## SnHgBa (P-6m2)
WC results
lowest optical phonon at the zone centre (negative if imaginary): -25.58 cm⁻¹

## wolframite-type scandium tantalate (P2/c), +1.5% equibiaxial strain in (010)
SevenNet-0 (machine-learned potential) results
lowest optical phonon at the zone centre (negative if imaginary): 95.88 cm⁻¹

## CdPd (Pnma)
HSE06 results
lowest optical phonon at the zone centre (negative if imaginary): 61.47 cm⁻¹

## Pt2TaSSe5 (P3m1), pressure: 1 GPa
rVV10 results
lowest optical phonon at the zone centre (negative if imaginary): 24.43 cm⁻¹

## ordered Sn0.25Si0.75 (Pmmn), -0.75% equibiaxial strain in (010)
GFN1-xTB (tight binding) results
lowest optical phonon at the zone centre (negative if imaginary): 56.80 cm⁻¹

## ScNaSTe (Cc)
PET-MAD-S 1.6+D3(BJ) (machine-learned potential) results
lowest optical phonon at the zone centre (negative if imaginary): 57.81 cm⁻¹

## ordered Hg0.6Zn0.4S (Imm2)
r2SCAN results
lowest optical phonon at the zone centre (negative if imaginary): 21.55 cm⁻¹
mean lattice thermal conductivity at 300 K: 1.118 W/(m K)
mean lattice thermal conductivity at 300 K with a single isotope of each element: 1.131 W/(m K)

## MoGeSi (I4mm)
PBEsol results
lowest optical phonon at the zone centre (negative if imaginary): 201.1 cm⁻¹
resistivity from phonons at 300 K (in the basal plane): 22.54 μΩ cm
resistivity from phonons at 300 K (along c): 15.19 μΩ cm
electron-phonon coupling constant λ: 0.100
electrons' mean free path at 300 K: 28.87 nm

## Ga6P5As (P-4m2)
PBEsol results
lowest optical phonon at the zone centre (negative if imaginary): 62.41 cm⁻¹
mean lattice thermal conductivity at 300 K: 42.91 W/(m K)
lattice thermal conductivity across the c axis at 300 K: 48.05 W/(m K)
lattice thermal conductivity along the c axis at 300 K: 32.62 W/(m K)
mean lattice thermal conductivity at 300 K with a single isotope of each element: 44.68 W/(m K)

## AuMoZr2 (P4/mmm), shear strain of +1.5% between the [100] and [001] directions
HSE06 results
lowest optical phonon at the zone centre (negative if imaginary): 94.74 cm⁻¹

## CuSnGe (F-43m)
AM05 results
lowest optical phonon at the zone centre (negative if imaginary): 137.4 cm⁻¹

## WTi2C2 (R3m)
PET-OMat-S (machine-learned potential) results
lowest optical phonon at the zone centre (negative if imaginary): 131.2 cm⁻¹